Computed values

At the rev-vdW-DF2 level, Ru(CO)$_{4}$* on CsCl-structured RuSi(110), Ru/Si-terminated, precovered with 14.4 Si nm⁻² (0.97 nm² cell) (remark: an adsorbed state may be short-lived) shows a shortest bond from adsorbate Ru to surface Si of 2.44 Å, a shortest bond from adsorbate C to surface Si of 2.08 Å, a longest Ru-C bond length within the adsorbate of 2.14 Å and a longest C-O bond length within the adsorbate of 1.20 Å.